{"compound": "ZnPt2Ca8", "space_group": "Cm", "method": "DFT (r2SCAN)", "electric field gradient Vzz at Pt [×10²¹ V/m²]": -9.32, "EFG asymmetry parameter η at the Pt site": 0.15}
{"compound": "GaCrIr2", "space_group": "I4/mmm", "method": "DFT (r2SCAN)", "electric field gradient Vzz at Ir [×10²¹ V/m²]": 17.9, "EFG asymmetry parameter η at the Ir site": 0.03, "abs(CQ) for Ir [MHz]": 353, "highest ν_NQR(Ir) [MHz]": 176}
{"compound": "AuPt3Sr2Sb4", "space_group": "P-4m2", "method": "DFT (r2SCAN)", "electric field gradient Vzz at Au [×10²¹ V/m²]": -8.30, "EFG asymmetry parameter η at the Au site": 0.00}
{"compound": "AgPt6W", "space_group": "P4/mmm", "method": "DFT (r2SCAN)", "electric field gradient Vzz at W [×10²¹ V/m²]": 0.61}
{"compound": "InAuK2I6", "space_group": "R3", "method": "r2SCAN+rVV10", "electric field gradient Vzz at Au [×10²¹ V/m²]": 42.8, "EFG asymmetry parameter η at the Au site": 0.00, "abs(CQ) for Au [MHz]": 566, "highest ν_NQR(Au) [MHz]": 283}
{"compound": "IrMoP", "space_group": "Pnma", "method": "DFT (r2SCAN)", "electric field gradient Vzz at Ir [×10²¹ V/m²]": 7.40, "EFG asymmetry parameter η at the Ir site": 0.70}
{"compound": "AgNiLa4", "space_group": "P21/m", "method": "DFT (r2SCAN)", "electric field gradient Vzz at Ni [×10²¹ V/m²]": 6.42, "EFG asymmetry parameter η at the Ni site": 0.20, "abs(CQ) for Ni [MHz]": 25.1, "highest ν_NQR(Ni) [MHz]": 12.7, "electric field gradient Vzz at Ag [×10²¹ V/m²]": 8.76, "EFG asymmetry parameter η at the Ag site": 0.43}
{"compound": "GaAuV", "space_group": "C2/m", "method": "DFT (r2SCAN)", "electric field gradient Vzz at Au [×10²¹ V/m²]": -20.4, "EFG asymmetry parameter η at the Au site": 0.41, "abs(CQ) for Au [MHz]": 270, "highest ν_NQR(Au) [MHz]": 139}